{"compound": "trigonal ordered Sc₀.₂₅Ga₀.₅Al₀.₂₅N", "space_group": "P3m1", "system": "(0001) in-plane biaxial strain of -3%", "method": "r²SCAN", "ΔE vs. the undeformed cell [meV/atom]": 26.54, "average of the two in-plane principal stresses (tension taken as positive) [GPa]": -12.34}
{"compound": "tetragonal As1 Bi1 O1 Sr4", "space_group": "I4mm", "method": "LDA", "remark": "doubtful", "harmonic average of the effective mass of holes over crystal directions [m0]": 0.235}
{"compound": "tetragonal W₄Ag intermetallic", "space_group": "I4/mmm", "method": "PBEsol", "remark": "without LO-TO splitting", "top zone-centre optical mode [cm⁻¹]": 215}
{"compound": "half-Heusler TiIrAs", "space_group": "F-43m", "system": "-0.5% biaxial strain in the (001) plane", "method": "PBE0", "calculated energy gap [eV]": 2.26}
{"compound": "hexagonal Ge1 Na1 P1", "space_group": "P6₃mc", "method": "PET-OMAD-S (machine-learned potential)", "formation energy [eV/atom]": -0.30}
{"compound": "tetragonal ordered MgS₀.₅Se₀.₅", "space_group": "P4̄m2", "system": "uniaxial [001] strain of +1.2%", "method": "LDA", "calculated energy gap [eV]": 2.71}
{"compound": "orthorhombic lanthanum copper silicide (La₂CuSi)", "space_group": "Pmm2", "method": "PBEsol", "lowest zone-centre optic mode frequency (negative when imaginary) [cm⁻¹]": 48.92}
{"compound": "2H-WS2", "space_group": "P63/mmc", "system": "+2.25% uniaxial strain along [11-20]", "method": "GFN1-xTB (tight binding)", "ΔE vs. the undeformed cell [meV/atom]": 4.911, "tension-positive uniaxial stress [GPa]": 3.993}